DFT results

deprotonation of [As(C4H4O6)(OH)] to [As(C4H3O6)(OH)]⁻ and H⁺ in aqueous solution, ligand, in any protonation state: L-tartrate by ωB97M-V/SMD//B3LYP-D4 with no outer waters and a literature proton hydration energy (remark: this method missed its lab check; the method's mean absolute error on like measurements is 4.1 log units) -> dissociation constant (pKa, 25 °C) 1.4, standard Gibbs free energy of reaction at 25 °C 8.2 kJ/mol
a-Ga-Zn-O (cation ratio Ga:Zn = 1:5), O atom (bonded to 1 Ga and 2 Zn; 3.03 Å from the defect) at an O vacancy (charge +2; the missing O was bonded to 1 Ga and 2 Zn; nearest metals Zn at 1.8 Å, Zn at 1.8 Å, Ga at 2.9 Å, Zn at 3.1 Å and Zn at 3.5 Å) by HSE06 on r²SCAN geometries (remark: such values missed their lab check; a learned potential made the glass) -> ¹⁷O quadrupole coupling C_Q (eQV_zz/h) 4.51 MHz
H interstitial (H_i) near the interface, o-Hf0.5Zr0.5O2(100) on a-Al2O3, distance to interface 2 = 5.4 Å, in a-Al2O3, CN(O) = 1 at q = +1, CN(Al) = 2 at q = -1 by HSE06 hybrid DFT (remark: one site in one model; its depth differs with its charge; this method missed its lab check) -> trap energy above the o-Hf0.5Zr0.5O2 valence band maximum, +1/-1 transition 3.95 eV, depth of the (+1/-1) trap level below the conduction band edge of orthorhombic Hf0.5Zr0.5O2 1.61 eV, defect level (+1/-1) above EV of a-Al2O3 3.67 eV, energy from the +1/-1 transition level up to the amorphous Al2O3 CBM 1.76 eV
clean wurtzite ZnO(10-10), ordered monolayer of the amine C18H39N (R-NH2 → RNH2*, R = octadecyl) by optB88-vdW on rev-vdW-DF2 geometries (remark: not checked against measurements; a small difference, which magnifies errors) -> reaction energy ΔEr per molecule inserted into the monolayer (from 2.98 to 3.98 molecules/nm², negative if downhill) -3.3 eV, reaction energy ΔEr per molecule inserted into the monolayer (from 3.98 to 4.47 molecules/nm², negative if downhill) -2.7 eV
bare Pt(111), surface Pt atom (bonded to 9 Pt, and to O of the adsorbate; 0.1 Å above the adsorbate-free surface's top heavy atom; one of 3 alike) beside adsorbed atomic O, coverage 0.94 per nm² by r²SCAN ΔSCF on r²SCAN+rVV10 geometries -> Pt 4f7/2 binding energy (referenced to the Fermi level, calibrated to one measured line) 71.26 eV, Pt 4f7/2 chemical shift referenced to the substrate's own Pt 4f7/2 line 0.20 eV, initial-state contribution to the Pt 4f7/2 core-level shift relative to the substrate peak 0.06 eV, final-state relaxation term in BE(Pt 4f7/2) − BE(substrate Pt 4f7/2) 0.14 eV
W diffusion along the Σ7 (21-30)[0001] symmetric tilt grain boundary in hcp Ru by r2SCAN meta-GGA (remark: this method missed its lab check) -> diffusion activation energy along [0001], including any defect formation 2.68 eV, diffusion activation energy along [4-510], including any defect formation 3.73 eV
pristine GaAs(110), C atom (in C4H10Ga; bonded to 2 H, C and Ga; one of 2 alike) of reacted GaEt3 (split into C4H10Ga (on As) and C2H5 (on Ga)), at a coverage of 0.74/nm² by r²SCAN ΔSCF on r²SCAN+rVV10 geometries (remark: not checked against measurements; other products may be lower) -> C 1s XPS binding-energy shift relative to C bonded to 2 H, C and Ga in gas-phase TEG -0.65 eV, initial-state C 1s core-level binding-energy shift relative to C bonded to 2 H, C and Ga in GaEt3(g) 0.98 eV, final-state (screening) part of the C 1s shift (relative to C bonded to 2 H, C and Ga in gaseous GaEt3) -1.63 eV
wurtzite-structure GaN containing 8.33 at.% strontium and 8.33 at.% zirconium relative to total cations, zero stress, one Ga40Sr4Zr4N48 special quasirandom structure (SQS), single-domain by DFT-LDA (remark: not checked against measurements) -> piezoelectric constant e33 0.98 C m⁻², piezoelectric constant e31 -0.48 C m⁻², piezoelectric constant e15 -0.36 C m⁻², piezoelectric stress constant e31,f of a clamped thin film -0.84 C m⁻²